DFT results

BaSrIn intermetallic, thin film exposing the (110) face, approx. thickness 14 Å, Ca instead of the outermost Ba by WC → DOS near E<sub>F</sub> (about ±0.2 eV) 1.210 states/eV per atom
MgAlGaO4 (Cm) by rev-vdW-DF2 (remark: doubtful: it includes the strain energy of another functional's geometry) → mixing energy relative to MgAl<sub>2</sub>O<sub>4</sub> and MgGa<sub>2</sub>O<sub>4</sub> in the R3m structure -12.38 meV per atom
tetragonal Ti<sub>4</sub>IrCo intermetallic (#123), (110) face, film thickness 8.5 Å by PET-OMat-S (machine-learned potential) → surface formation energy 1.83 J/m2
orthorhombic lanthanum scandium oxide (La<sub>3</sub>ScO<sub>6</sub>) (#36), P<sub>O</sub> (site 1 of 4), 1 out of 24 by DFT-PBEsol → M<sub>tot</sub> per cell 1 μ_B, maximum local spin moment 0.402 μ_B
orthorhombic K<sub>2</sub>Ni<sub>4</sub>Te<sub>3</sub>Se (#38) by DFT-HSE06 → ΔE<sub>f</sub> -0.48 eV per atom
tetragonal Sc<sub>2</sub>Cu<sub>2</sub>Sn intermetallic (#127) by DFT-PBEsol → DOS near E<sub>F</sub> (about ±0.2 eV) 0.475 states/eV per atom, Hill-averaged shear modulus G<sub>H</sub> 54.27 GPa, VRH-averaged elastic modulus E 137.7 GPa, elastic stiffness c11 171.7 GPa, elastic stiffness c12 62.18 GPa, elastic stiffness c13 75.20 GPa
LiAgHgSnS3Te (P1) by DFT-PBEsol → Li–neighbour distance averaged over the 4 closest atoms 2.494 Å
tetragonal WRu<sub>3</sub> intermetallic (#139), (100) face, film thickness 7.6 Å by DFT-r2SCAN → surface formation energy 3.30 J/m2
NbPdZn2 (P4/mmm), (110) surface, 8.1 Å film by DFT-r2SCAN → work function Φ 4.40 eV
monoclinic BaSr<sub>5</sub>S<sub>2</sub>Te<sub>2</sub>Se<sub>2</sub> (#6) by DFT-PBEsol → ΔE<sub>f</sub> -1.95 eV per atom
tetragonal Y<sub>2</sub>NiGa intermetallic (#123) by DFT (LDA) → DOS near E<sub>F</sub> (about ±0.4 eV) 0.660 states/eV per atom
hexagonal TaNiGa intermetallic (#189), (10-10) face, film thickness 10.9 Å by HISS (remark: doubtful: it includes the strain energy of another functional's geometry) → surface formation energy 3.03 J/m2
monoclinic titanium vanadium nitride (TiVN) (#14) by DFT (LDA) (remark: doubtful: it includes the strain energy of another functional's geometry) → ΔE<sub>f</sub> -1.41 eV per atom
yttrium carbide (Y<sub>2</sub>C), thin film exposing the (10-11) face, approx. thickness 9 Å, Sc instead of the outermost Y by WC → work function Φ 2.74 eV
Sb2AsS2 (C2/m), Zn substituting for Sb (3-fold site), 1 in 12 by DFT-HSE06 → computed widest gap in the density of states around E<sub>F</sub> 0.863 eV, computed occupied-unoccupied gap 0.000 eV
orthorhombic Al<sub>3</sub>PAsSb (#20), Mg<sub>Al</sub> (next to 2 P and 2 Sb), 1 out of 12 by DFT-HSE06 (remark: doubtful: it includes the strain energy of another functional's geometry) → energy of substitution 1.08 eV